{"compound": "zinc oxide ZnO", "space_group": "#131", "method": "optB88-vdW", "remark": "doubtful", "mean density of states in a window of roughly ±0.2 eV centred on E_F [states/eV per atom]": 0.030}
{"compound": "niobium tungsten sulfide NbWS4", "space_group": "#187", "method": "PBE+D3(BJ)", "cell volume per atom [A^3/atom]": 18.0}
{"compound": "copper chromium oxide CuCrO2", "space_group": "#12", "system": "under biaxial strain of +1% in the (001) plane", "method": "PBEsol", "remark": "doubtful", "hole effective mass m_h* harmonically averaged over directions [m_e]": 1.666}
{"compound": "TiVP4O14", "space_group": "#1", "system": "under biaxial strain of -2% in the (001) plane", "method": "PBE", "maximum site-projected spin moment [μ_B]": 0.781, "E(ε) − E(0) [meV atom⁻¹]": 3.808, "mean in-plane stress (negative in compression) [GPa]": -2.244}
{"compound": "AgGeAs", "space_group": "P42/mmc", "method": "PET-OMAD-S (machine-learned potential)", "remark": "without LO-TO splitting", "top zone-centre optical mode [cm-1]": 284}
{"compound": "ZnCd2Hg3S3Te3", "space_group": "#8", "system": "under biaxial strain of -1% in the (001) plane", "method": "Stillinger-Weber (force field)", "cell volume per atom [A^3/atom]": 28.0}
{"compound": "GeBi2Te4", "system": "ultrathin sheet, uniaxial ε = +2% along the shortest lattice translation", "method": "PBE", "remark": "doubtful", "electron affinity (EA) [eV]": 4.43}
{"compound": "tungsten nitride WN", "space_group": "#186", "method": "r²SCAN+SOC", "formation enthalpy [eV atom⁻¹]": -0.11, "experiment": "WN (δ, WC-type, P-6m2): formation enthalpy = -24.5 kJ/mol (298 K)"}
{"compound": "NiAsSe", "space_group": "#71", "method": "vdW-DF-C09", "mean density of states in a window of roughly ±0.2 eV centred on E_F [states/eV per atom]": 0.438}
{"compound": "indium scandium aluminum oxide In2ScAlO6", "space_group": "#123", "method": "SevenNet-l3i5 (machine-learned potential)", "formation enthalpy [eV atom⁻¹]": -1.79}
{"compound": "CdSn2GeO4", "space_group": "#8", "method": "r2SCAN", "remark": "doubtful", "hole effective mass m_h* harmonically averaged over directions [m_e]": 1.659}
{"compound": "tungsten vanadium sulfide WVS4", "space_group": "#187", "system": "[0001]–[11-20] shear strain: +4.5%", "method": "optB86b-vdW", "mean density of states in a window of roughly ±0.2 eV centred on E_F [states/eV per atom]": 0.348, "spin polarization P close to the Fermi level [%]": -33.41, "maximum site-projected spin moment [μ_B]": 0.642}